DFT results

| Compound | Space group | System | Theory | Remark | Result | expt. |
|---|---|---|---|---|---|---|
| tetragonal PdNbGe | P4/nmm, no. 129 | - | AM05 | - | D(E) averaged from about 0.2 eV below to about 0.2 eV above EF 0.667 states/eV per atom | - |
| trigonal Nb2ZrHf3N6 | P3m1, no. 156 | - | PET-OMat-S (machine-learned potential) | - | minimum optical phonon frequency ω_min at the Γ point (imaginary modes negative) 68.91 1/cm | - |
| monoclinic Al2GaScN4 | Pm, no. 6 | under uniaxial strain of +2.25% in the [010] direction, other dimensions fixed | PET-MAD-S 1.6 (machine-learned potential) | - | energy difference ΔE with respect to the unstrained lattice 5.739 meV atom⁻¹; axial stress under uniaxial loading (tensile positive) 6.914 GPa | - |
| monoclinic Cr2CuS2Te2 | Cm, no. 8 | -0.75% equibiaxial strain in (100) | PBEsol | - | lattice parameter along the a axis 12.62 angstrom; length of lattice vector b 7.212 angstrom; lattice parameter c 7.313 angstrom; theoretical density 5.913 g/cm³; avg. NN distance rNN 2.349 angstrom; shortest Cu nearest-neighbour distance 2.169 angstrom | - |
| Sb4S3SeTe2 | - | two-dimensional crystal, uniaxial Δa/a0 = +1%, with a the shortest lattice vector | SCAN | - | calculated lowest direct band-gap energy E_dir 1.049 eV | - |
| monoclinic MoWSSe3 | Cm, no. 8 | - | PET-OMat-S+D3(BJ) (machine-learned potential) | - | bulk modulus B 55 GPa | - |
| InSb | R-3m | at 2 GPa | PBEsol | - | bulk modulus B 64 GPa | InSb (zincblende, F-43m) at ambient pressure: bulk modulus 47 GPa |
| orthorhombic Zn2MgS3 | Pmn21, no. 31 | with the lattice vectors of MgCd2S3 | PBEsol | - | avg. NN distance rNN 2.457 angstrom; mean bond length between the Zn site and its 4 nearest neighbours 2.464 angstrom | - |
| tetragonal iron (Fe) | I4/mmm, no. 139 | -1.5% equibiaxial strain in (001) | PBE | - | magnetic moment per atom 0.00 μB/atom | Fe (bct, I4/mmm): saturation moment per atom 2.2 μB (40 K, 0.8 nm film on MgO(001), Au capped, polarised neutron reflection) |
| tetragonal Te2MoO9 | P4/mmm, no. 123 | under 7.5 GPa | PBE | - | average volume per atom 13.4 A^3/atom | - |
| anti-ThCr2Si2-type BiEr2O2 | - | under 4 GPa | PBEsol | - | magnetic moment per atom 1.14 μB/atom | - |
| orthorhombic NiCoB | Ima2, no. 46 | - | PBE | - | D(E) averaged from about 0.2 eV below to about 0.2 eV above EF 1.070 states/eV per atom; near-EF spin polarization -40.11 %; largest single-site spin moment (m_max) 0.487 μ_B | - |
| tetragonal MnRb3F6 | I4/mmm, no. 139 | - | RPBE | doubtful: it includes the strain energy of another functional's geometry | E_f -2.56 eV atom⁻¹ | - |
| monoclinic zirconium dioxide | P21/c, no. 14 | -3% equibiaxial strain in (001) | PET-MAD-S 1.6 (machine-learned potential) | - | energy difference ΔE with respect to the unstrained lattice 25.53 meV atom⁻¹; mean in-plane stress σ∥ (positive = tensile) -11.64 GPa | - |
| rhombohedral PbSi4C3Ge2 | R3m, no. 160 | under 6 GPa | rev-vdW-DF2 | - | D(E) averaged from about 0.2 eV below to about 0.2 eV above EF 0.201 states/eV per atom | - |
| rhombohedral Pt3ScAgO8 | R3m, no. 160 | - | PW91 | - | average volume per atom 12.9 A^3/atom | - |